Calculated properties

According to HSE06 on r²SCAN geometries, a Zn atom (bonded to 4 O; 3.62 Å from the defect) at interstitial H (charge +1; as a hydroxyl; nearest metals Zn at 2.5 Å, In at 2.6 Å, Ga at 2.7 Å, In at 2.8 Å and Zn at 2.9 Å) in amorphous phase of In-Ga-Zn-O with 1:1:4 cation stoichiometry (remark: such values missed their lab check; a learned potential made the glass) has a ⁶⁷Zn quadrupole coupling C_Q (eQV_zz/h) of 25.7 MHz.
At the LAK on r²SCAN geometries level, a Zn atom (bonded to 4 O; 3.11 Å from the defect) at an O vacancy (charge +2; the missing O was bonded to 1 In, 2 Ga and 1 Zn; nearest metals In at 2.2 Å, Ga at 2.2 Å, Ga at 2.4 Å, Zn at 3.1 Å and Ga at 3.2 Å) in amorphous In-Ga-Zn oxide (In:Ga:Zn = 4:2:3) (remark: such values missed their lab check; a learned potential made the glass; the structure isn't a minimum in HSE06) shows a ⁶⁷Zn quadrupole coupling C_Q (eQV_zz/h) of 23.6 MHz.
At the HSE06 on r²SCAN geometries level, a Zn atom (bonded to 5 O at 1.93 to 2.32 Å) in amorphous phase of In-Ga-Zn-O with 1:1:2 cation stoichiometry (no defects, quench #6) (remark: such values missed their lab check; a learned potential made the glass) shows a ⁶⁷Zn quadrupole coupling C_Q (eQV_zz/h) of -24.0 MHz.
According to HSE06 on r²SCAN geometries, a Zn atom (bonded to 5 O; 2.54 Å from the defect) at interstitial H (charge +1; as a hydroxyl; nearest metals Ga at 2.5 Å, Ga at 2.5 Å, Zn at 2.5 Å, Zn at 2.5 Å and Ga at 2.6 Å) in amorphous gallium zinc oxide with an atomic Ga:Zn ratio of 5:1 (remark: such values missed their lab check; a learned potential made the glass; includes a lasting rearrangement of the glass) has a ⁶⁷Zn quadrupole coupling C_Q (eQV_zz/h) of 18.9 MHz.
At the r²SCAN with semicore states level, a Zn atom (bonded to 3 O at 1.88 to 2.00 Å) in low-density amorphous structure of InGaZnO4 at 5.53 grams per cubic centimetre (no defects, quench #5) (remark: such values missed their lab check; a learned potential made the glass) shows a ⁶⁷Zn quadrupole coupling C_Q (eQV_zz/h) of 50.5 MHz.
According to LAK on r²SCAN geometries, a Zn atom (bonded to 4 O; 3.96 Å from the defect) at an O vacancy (charge 0; the missing O was bonded to 1 In, 1 Ga and 2 Zn; nearest metals Ga at 1.4 Å, Zn at 1.4 Å, In at 2.5 Å, Zn at 2.7 Å and Zn at 3.4 Å) in amorphous In-Ga-Zn oxide (In:Ga:Zn = 1:3:2) (remark: such values missed their lab check; a learned potential made the glass) has a ⁶⁷Zn quadrupole coupling C_Q (eQV_zz/h) of 21.6 MHz.
At the HSE06 on r²SCAN geometries level, a Zn atom (bonded to 5 O; 3.81 Å from the defect) at interstitial H (charge +1; as a hydroxyl; nearest metals Zn at 2.5 Å, In at 2.6 Å, In at 2.7 Å, In at 3.1 Å and Ga at 3.2 Å) in amorphous In-Ga-Zn oxide (In:Ga:Zn = 5:1:6) (remark: such values missed their lab check; a learned potential made the glass) shows a ⁶⁷Zn quadrupole coupling C_Q (eQV_zz/h) of -28.7 MHz.
According to LAK on r²SCAN geometries, a Zn atom (bonded to 3 O at 1.91 to 1.97 Å) in amorphous indium zinc oxide with an atomic In:Zn ratio of 1:5 (no defects, quench #2) (remark: such values missed their lab check; a learned potential made the glass) has a ⁶⁷Zn quadrupole coupling C_Q (eQV_zz/h) of 45.6 MHz.